First-principles data

[HSE06] ZrSnS4 in Pmn21: computed band gap = 0.93 eV
[HSE06] Ti-Co-Pt compound TiCo4Pt in F-43m, No. 216: computed band gap = 0.00 eV
[r2SCAN+rVV10] RbSrNbSe4 in P21/m: electron density of states mass = 1.6 m_e, effective density of conduction states at 300 K = 5e+19 per cm³, distance to the next conduction band = 0.24 eV, hole mass = 1.1 m_e, hole density of states mass = 3.2 m_e, effective density of valence states at 300 K = 1.4e+20 per cm³
[HSE06] Pd-Au-Zn compound Pd6Au2Zn in C2/m, No. 12: computed band gap = 0.00 eV